Simulation summary

Compound, Space group, Theory, Volume [A^3/atom]
AgHoRaS3, C2/m, r2SCAN+rVV10, 25.0
La6Se5S, C2/m, r2SCAN+rVV10, 27.6
PtPdLa4I2, P2/m, r2SCAN+rVV10, 32.6
C14H18CuN4O14, P-1, r2SCAN+rVV10, 9.2
Hf6NiRu5, Immm, DFT-r2SCAN, 16.8
ZnCuSrF6, C2, DFT-r2SCAN, 13.7
Al6Ag6Sr, Immm, DFT-r2SCAN, 18.0
Ti2MnFeRh2Al2, P-4m2, DFT-r2SCAN, 13.3
K2MoB2O6, P-1, r2SCAN+U, 12.3
SrAgZn, Imm2, DFT-r2SCAN, 24.6
NbBaTlS4, Pnma, r2SCAN+rVV10, 28.5
CuLa2Te, Cmcm, r2SCAN+rVV10, 29.2
Zr5S4, I4/m, DFT-r2SCAN, 20.6
TcPb3O6, Cmc2_1, r2SCAN+rVV10, 17.7
ZnAg2Ba2O2Se2, I4/mmm, DFT-r2SCAN, 20.1
Al3AuCa3Si2, P-62m, DFT-r2SCAN, 20.3
Fe5Te6O18Cl2, P1, r2SCAN+U+rVV10, 14.0
AuTiSi, Pnma, DFT-r2SCAN, 15.7
Pt2Pd3Mn3, Cmmm, DFT-r2SCAN, 14.8
Al2InRhSc3Ge2, Amm2, DFT-r2SCAN, 18.1
Rb6VP4, P63mc, r2SCAN+rVV10, 34.4
NpIn2TlCl6, C2/m, r2SCAN+U, 34.8
GaRuNiHf, F-43m, DFT-r2SCAN, 14.6
Hf6IrSn, R-3, DFT-r2SCAN, 20.9
In2AuSr, Cmcm, DFT-r2SCAN, 25.5
Na2LiAlAs2, Cmce, DFT-r2SCAN, 20.5
Pu2CeRb3S6, C2/m, r2SCAN+rVV10, 28.8
potassium tetrachlorochromate(II), P4/mmm, r2SCAN+U+rVV10, 28.9
SbS6IF6, P2/c, r2SCAN+rVV10, 20.6
Zr4GaC2S, P-6m2, DFT-r2SCAN, 16.3
Al7Mg12Ca2, P-3, DFT-r2SCAN, 21.6
RbTaF6, R-3, DFT-r2SCAN, 16.2